Computed values

According to r²SCAN+rVV10, the etch step (*Si)2(*SiH)Si(CH3) + HCl(g) → (*Si)2SiCl(CH3) + *SiH2 (HCl breaking the Si-Si dimer bond) on (2×1) Si(100) with one hydrogen atom chemisorbed on each atom of the surface dimers (simulation box with 1.18 nm² in-plane area) has a dipole change Δμ per cell along the outward surface normal (TS minus starting surface) of -0.47 e Å, a Hirshfeld charge on the reacting Cl atom at the transition state of -0.24 e, a Hirshfeld charge on the reacting H atom at the transition state of -0.03 e and a shift in the cell's outward dipole moment in the adsorbed-product state, referenced to the surface before the step of -0.10 e Å. At the r²SCAN+rVV10 level, the etch step (*O)3SiH + HF(g) + NH3(g) → (*O)3SiF + H2(g) + NH3(g) (HF replacing H, with NH3 as the proton's relay) on α-cristobalite SiO2(101) with 4.9 Si-H per nm² (simulation box with 1.63 nm² in-plane area) (remark: the saddle covers only a later part of the step) shows a dipole change Δμ per cell along the outward surface normal (TS minus starting surface) of 0.54 e Å.